spinel Y$_2$CdSe$_4$ by r2SCAN+rVV10 shifted to the HSE06 gap -> direct absorption at 589 nm 1.1 per μm, efficiency of an ideal solar cell 0.5 μm thick by direct absorption 21.2 %